Simulation summary

Ba4SnGe3O12 [P1, no. 1], (001) in-plane biaxial strain of +1%
functional: DFT (PBEsol)
directionally averaged hole effective mass (harmonic mean): 2.804 mₑ
strain energy per atom: 0.926 meV atom⁻¹
mean biaxial stress (tension positive): 1.054 GPa

N [P-1], +1.5% uniaxial strain along [010]
functional: GAM
remark: doubtful
directionally averaged hole effective mass (harmonic mean): 5.079 mₑ

CAsF5N2OTe2 [P2_1/c, no. 14]
functional: rVV10
remark: doubtful
directionally averaged hole effective mass (harmonic mean): 2.843 mₑ

GeAs2O7 [P63/m]
functional: AK13
remark: doubtful
directionally averaged hole effective mass (harmonic mean): 3.202 mₑ